Simulation summary

initially bare GaN(10-10), after replacing 2 N by 3 O at 2.0 places per nm², A = 0.99 nm² per surface cell
functional: r²SCAN+rVV10
broken backbonds per supercell: 0

amorphous In-Ga-O with In:Ga = 1:2, Ga atom (bonded to 4 O; 3.83 Å from the defect) at an O vacancy holding one H (charge +1; as H on metal; the missing O was bonded to 1 In and 2 Ga; nearest metals Ga at 1.9 Å, In at 2.3 Å, Ga at 2.5 Å, Ga at 2.8 Å and Ga at 3.5 Å)
functional: HSE06 on r²SCAN geometries
remark: such values missed their lab check; a learned potential made the glass
gallium-71 quadrupolar coupling C_Q: 21.2 MHz

Si0.5Ge0.5(100) surface with OH on the Si atom and H on the Ge atom of every dimer, on alternating sides of the dimer row, etch step (*GeH)(*Si)2Si(OH) + HF(g) + H2O(g) → (*Si)2SiF(OH) + *GeH2 + H2O(g) (HF breaking the Si-Ge dimer bond, with H2O as the proton's relay), initial d(Si–O) = 1.66 Å, d(Si–Si) = 2.35 and 2.36 Å, d(Si–Ge) = 2.47 Å at the reacting Si, 2.47 Å bond cleaved, 1.22 nm² supercell
functional: r²SCAN+rVV10
remark: this method missed its lab check on barriers; one random arrangement of the alloy
Ea (from the adsorbed state): 0.83 eV
transition-state energy relative to the separated reactants: -0.49 eV
reverse activation barrier with respect to the adsorbed final state: 1.40 eV
effective activation energy Ea,eff (largest rise from any state to any subsequent state, desorption included): 0.83 eV

amorphous GeS2, one Cl2 molecule, at one cell's bottleneck, centred 2.29 Å from the nearest atom of the undisturbed glass, closest contact Cl to S 2.82 Å, at the transition state
functional: r²SCAN+rVV10
remark: a learned potential made the glass; for the intact gas, which may also react with the glass
highest harmonic frequency of the guest (host atoms fixed): 430 cm^-1
2nd highest guest harmonic frequency in the frozen-host approximation: 200 cm^-1
3rd highest harmonic frequency from the guest-only partial Hessian: 170 cm^-1
4th highest harmonic normal-mode frequency of the gas species with the glass network fixed: 130 cm^-1
5th highest harmonic normal-mode frequency of the gas species with the glass network fixed: 110 cm^-1

α-cristobalite SiO2(101) at a hydroxyl coverage of 4.9 nm⁻² (one OH per silanol Si), reaction Mg-O-H* + Sn(NMe2)4 → Mg-O-Sn(NMe2)3* + HNMe2 (next cycle's ligand exchange; following O-H* + MgCp2 → O-Mg(C5H5)* + CpH and then O-Mg(C5H5)* + H2O → O-Mg(OH)* + CpH; the grafted Mg is bonded to two O and one OH of the surface), lateral cell size 1.63 nm²
functional: rev-vdW-DF2//r²SCAN+rVV10
remark: not checked against measurements; the reference surface relaxed to a lower form; the starting fragment isn't quite the equation's
ΔE_rxn (separated reactants → separated products): -1.29 eV
reaction energy from isolated reactants to adsorbed products (before desorption): -2.25 eV
desorption energy of the gaseous byproduct: 0.96 eV

SiH3(ads) on (Ni,Si)-terminated NiSi(111) with PF3(ads) already present at 2.6 nm⁻², lateral cell area: 1.16 nm²
functional: rev-vdW-DF2
d_min(Si_ads-Si_surf): 2.37 angstrom
d_max(Si-H) within the adsorbate: 1.50 angstrom

CH3OH* → CH2OH* + H* on Ir(211) precovered with 12.8 F/nm², lateral cell area: 1.09 nm²
functional: rev-vdW-DF2
remark: not checked against measurements
reaction energy with each species adsorbed separately: 0.20 eV

F-covered Ru(10-10) at a coverage of 13.1 F atoms/nm², starting from the clean surface, reaction 1/2 F2(g) → F(surface), A = 0.92 nm² per surface cell
functional: RPBE//r²SCAN+rVV10
remark: r2SCAN+rVV10 missed its lab check; r2SCAN+rVV10's magnetism here may be an artefact
mean reaction energy between zero coverage and this coverage: -2.59 eV
average reaction energy from 8.7 per nm² to this coverage: -2.17 eV

a-In–Ga–Zn–O with cation ratio In:Ga:Zn = 10:1:1, O atom (bonded to 3 In; 2.74 Å from the defect) at an O vacancy (charge +2; the missing O was bonded to 4 In; nearest metals In at 2.1 Å, In at 2.4 Å, In at 2.4 Å, In at 2.7 Å and In at 3.6 Å)
functional: HSE06 on r²SCAN geometries
remark: such values missed their lab check; a learned potential made the glass
electric quadrupole coupling constant C_Q of the O-17 nucleus: 4.33 MHz

amorphous In-Zn oxide (In:Zn = 1:3), Zn atom (bonded to 4 O; 2.93 Å from the defect) at an O vacancy holding one H (charge -1; as H on metal; the missing O was bonded to 1 In and 3 Zn; nearest metals Zn at 1.9 Å, Zn at 2.1 Å, Zn at 2.1 Å, In at 2.2 Å and Zn at 3.1 Å)
functional: r²SCAN
remark: such values missed their lab check; a learned potential made the glass; it may ionize in a larger cell; metals trap two of the electrons, and in HSE06 such forms are almost never as stable as charge +1
⁶⁷Zn NMR quadrupolar coupling parameter C_Q: 16.3 MHz
electric field gradient asymmetry parameter: 0.32

InAl3As4 in P-43m, Be on Al's site, an ordered alloy
functional: r²SCAN with HSE06 band edges + a hydrogenic model with r²SCAN's band mass
remark: this method missed its lab check
transition level ε(0/-) measured from the VBM: 0.09 eV
transition level ε(0/-) measured down from the CBM: 2.06 eV

Pb-doped Sr5Ti4O13 (Ruddlesden-Popper phase, 4 Sr replaced per 2 formula units), lowest-energy configuration found, relaxed to zero stress, space group P-1
functional: r²SCAN+rVV10
remark: not checked against measurements
calculated E_gap: 2.21 eV